Calculations on ordered Cd$_{0.5}$Hg$_{0.25}$Zn$_{0.25}$Se (P3m1) with r2SCAN meta-GGA yield an a of 4.253 angstrom, a lattice parameter c of 14.05 angstrom, a mass density of 6.086 g/cm^3 and a mean nearest-neighbour (NN) spacing of 2.586 angstrom. With DFT (PBEsol), we obtain for CaHf2W2S6 (P4/mmm) (at 15 GPa) an a of 4.660 angstrom, a lattice parameter c of 8.540 angstrom, a mass density of 8.571 g/cm^3, a mean nearest-neighbour (NN) spacing of 2.437 angstrom, a d$_{min}$(Ca–first shell) of 2.990 angstrom and a maximum first-shell Ca–neighbour separation r$_{max}$ of 3.295 angstrom.